* Co₃Al₂Fe (P3̄m1): WC electronic density of states near the Fermi level (within about 0.4 eV) 0.430 states/eV per atom, spin polarization near the Fermi level 17.84 %, largest on-site spin moment 2.662 Bohr magnetons, energy relative to the composition-weighted average of CoFe and CoAl in their Pm3̄m forms -12.98 meV per atom
* In₂Ga₄P₃Sb₃ (Pmm2), neutral antimony on the indium site, supercell size: 24 atoms: PBE electronic density of states near the Fermi level (within about 0.4 eV) 0.156 states/eV per atom
* Ge₂SiC (Pmn2₁), neutral hydrogen interstitial, supercell size: 32 atoms: r2SCAN electronic density of states near the Fermi level (within about 0.4 eV) 0.229 states/eV per atom
* VMo₃Te₅S₃ (Pm): vdW-DF-cx electronic density of states near the Fermi level (within about 0.4 eV) 0.460 states/eV per atom
* In₃AsSb₂ (P3̄m1), neutral hydrogen interstitial, supercell size: 24 atoms: PBEsol electronic density of states near the Fermi level (within about 0.4 eV) 0.420 states/eV per atom
* WNbGeSi3 (Pm): optB88-vdW electronic density of states near the Fermi level (within about 0.4 eV) 0.275 states/eV per atom
* RhAl₂ (P4/mmm), neutral nitrogen interstitial, supercell size: 24 atoms: LDA electronic density of states near the Fermi level (within about 0.4 eV) 0.302 states/eV per atom
* hP12-WB2 (P63/mmc): r2SCAN electronic density of states near the Fermi level (within about 0.4 eV) 0.258 states/eV per atom
* SnGe (Imm2), P substituting for Ge (site 3 of 5), 1 in 15: r2SCAN electronic density of states near the Fermi level (within about 0.4 eV) 0.130 states/eV per atom
* violarite (FeNi₂S₄): AM05 electronic density of states near the Fermi level (within about 0.4 eV) 0.540 states/eV per atom
* ordered TiSi₀.₇₅Ge₀.₂₅ (Fmmm), aluminum replacing silicon (next to 4 Si and 8 Ti), 8.33% Al doping: PBEsol electronic density of states near the Fermi level (within about 0.4 eV) 0.607 states/eV per atom
* WRe3O12 (Pmm2), N substituting for O (site 1 of 12), 8.33% N: rVV10 (remark: doubtful: the average over energy may be far from the value at the Fermi level itself, and can even change the other way) electronic density of states near the Fermi level (within about 0.4 eV) 0.299 states/eV per atom
* CSi₃ (Pm), arsenic replacing silicon (site 9 of 9), 1/18 substitution: optB86b-vdW electronic density of states near the Fermi level (within about 0.4 eV) 0.165 states/eV per atom
* PdTa₂S₃Se₃ (Cm), neutral tantalum vacancy (next to 4 S and 3 Se), supercell size: 27 atoms: PBE+D3(BJ) electronic density of states near the Fermi level (within about 0.4 eV) 0.242 states/eV per atom
* MoSTe (P3m1), neutral molybdenum on the tellurium site (site 2 of 4), supercell size: 36 atoms: LDA (remark: doubtful) electronic density of states near the Fermi level (within about 0.4 eV) 0.250 states/eV per atom
* Si₃CGe₂ (Cm), neutral silicon vacancy (next to 2 C), supercell size: 30 atoms: revPBE electronic density of states near the Fermi level (within about 0.4 eV) 0.249 states/eV per atom